When the reaction Hf-O + HCl → Hf-Cl + H-O of one molecule with one Hf-O bond in amorphous HfO2 (at one 2.21 Å bond picked for a low transition state, with the attacked Hf bonded to 7 O, and the leaving O to 3 Hf at angles of 93° and 122° to the bond, before the molecule comes) is calculated with r²SCAN+rVV10 (remark: a learned potential made the glass), the Bader charge on the attacked Hf atom is 2.66 e and the Bader charge of the leaving oxygen is -1.29 e. We ran r²SCAN+rVV10 on the reaction Hf-O + H2O → Hf-OH + H-O of one molecule with one Hf-O bond in HfSiO4 (amorphous) (at one 2.24 Å bond picked as typical, with the attacked Hf bonded to 6 O, and the leaving O to 1 Si and 2 Hf at angles of 104° and 127° to the bond, at the transition state) (remark: a learned potential made the glass; other bonds change too; the attacked bond doesn't fully break) and found that its Bader charge on the attacked Hf atom is 2.66 e, its Bader charge of the leaving oxygen is -1.50 e, its atoms-in-molecules (AIM) net charge of the molecule's oxygen is -1.32 e and its Bader effective charge of the H atom that undergoes transfer is 0.66 e. We ran r²SCAN+rVV10 on the reaction Hf-O + H2O → Hf-OH + H-O of one molecule with one Hf-O bond in amorphous Hf2Si2O5N2 (at one 1.96 Å bond picked for a low product, with the attacked Hf bonded to 6 O, and the leaving O to 2 Hf at an angle of 147° to the bond, with the molecule beside it, before it reacts) (remark: a learned potential made the glass; other bonds change too) and found that its Bader charge on the attacked Hf atom is 2.65 e, its Bader charge of the leaving oxygen is -1.22 e, its atoms-in-molecules (AIM) net charge of the molecule's oxygen is -1.34 e and its Bader effective charge of the H atom that undergoes transfer is 0.66 e. When the reaction Hf-O + HF → Hf-F + H-O of one molecule with one Hf-O bond in HfAl2O5 (amorphous) (at one 2.23 Å bond picked as typical, with the attacked Hf bonded to 5 O, and the leaving O to 1 Al and 2 Hf at angles of 100° and 140° to the bond, in the product) is calculated with r²SCAN+rVV10 (remark: a learned potential made the glass; other bonds change too; the molecule falls apart with no barrier), the Bader charge on the attacked Hf atom is 2.62 e, the Bader charge of the leaving oxygen is -1.48 e, the atoms-in-molecules (AIM) net charge of the molecule's fluorine is -0.75 e and the Bader effective charge of the H atom that undergoes transfer is 0.69 e.